Computed values

compound & symmetry & functional & lowest direct bandgap of the r²SCAN bands used as model input [eV] \\
\hline
TlBa₂TaO₆ & R3̄ & r²SCAN & 3.00 \\